{"compound": "Sr2Fe2O5", "space_group": "Ima2", "method": "a switching path (energies and Berry phases in r2SCAN+U+rVV10)", "ideal switching field [MV/cm]": 49.6}
{"compound": "CdBeS2", "space_group": "I-42d, No. 122", "method": "a symmetry test for polarity (on r2SCAN's structure)", "ideal switching field [MV/cm]": 0}